HSE06 on r2SCAN geometries predicts that an In atom (neighbours O at 2.07, 2.08, 2.21, 2.27, 2.31 and 2.37 Å; nearest metal Zn at 3.06 Å; 4.49 Å from the defect) at an O vacancy (charge +1; the missing O was bonded to 1 In, 1 Ga and 1 Zn; nearest metals Ga at 1.6 Å, Zn at 1.8 Å, In at 2.0 Å, Zn at 3.4 Å and In at 3.4 Å) in InGaZnO4 (amorphous, quench rate = 3 K/ps) (remark: a learned potential made the glass; this form is never the stable one in HSE06) has a s-channel spin population in the atom's projector augmented-wave sphere of 0.005 electrons, a p-orbital spin population in the atom's PAW sphere of 0.003 electrons and a net spin of d character in the atom's projector augmented-wave sphere of 0.001 electrons.